DFT results

TASK gives the carbon interstitial (C_i) in the vicinity of the SiO₂–4H-SiC(11̄00) interface (0.6 Å inward from interface 2 in amorphous SiO₂, bonded to 1 O + 1 Si at q = +2 and to 3 Si at q = -2) (remark: one site in one model; shallow levels aren't counted) an equilibrium charge state for E_F = E_VBM of 4H-SiC of 1 e and an equilibrium defect charge with E_F aligned to the bottom of the conduction band of 4H-SiC of 0.00 e.